Simulation summary

| Crystal | Case | Method | Remark | Result |
|---|---|---|---|---|
| CHOH on Ir(211) with 9.1 preadsorbed CO per nm² | in-plane cell area 1.09 nm² | rev-vdW-DF2 | this method missed its lab check on clean surfaces | E<sub>f</sub> [CH<sub>4</sub>(g)/H<sub>2</sub>O(g)/H<sub>2</sub>(g) reference] 1.34 eV; adsorption energy difference from the bare surface (positive if weaker) 0.89 eV |
| atomic O adsorbed on Si-terminated tetragonal WSi2(112) precovered with 9.6 O per nm² | 1.24 nm² cell | optB88-vdW//rev-vdW-DF2 | the same calculation in rev-vdW-DF2 missed its lab check on clean surfaces; the surface itself rearranges; the layer rearranges into a lower form than its reference; the layer has a lower arrangement that the search missed; the search may have missed a lower arrangement of the layer; may include a further rebuilding of the surface | formation energy referenced to gas-phase H<sub>2</sub>O and H<sub>2</sub> -1.66 eV |
| Al(N(CH3)2)2 adsorbed on Al-terminated D023-ZrAl3(110) | - | optB88-vdW//rev-vdW-DF2 | the same calculation in rev-vdW-DF2 missed its lab check | formation energy relative to Al(s), CH<sub>4</sub>(g), NH<sub>3</sub>(g) and H<sub>2</sub>(g) 0.88 eV |
| Cl_i near the a-HfO<sub>2</sub>/a-InGaZn<sub>4</sub>O<sub>7</sub> interface | 3.2 Å into the amorphous InGaZn4O7 from interface 2, bonded to 3 Hf + 1 In + 1 Zn at charge +3, bonded to 2 Zn at charge -1, Fermi level at the VBM of amorphous InGaZn4O7, against Cl2 molecules | HSE06 | one site in one model; not converged with the cell's size; not checked against measurements | E^f (q = +1) 0.27 eV |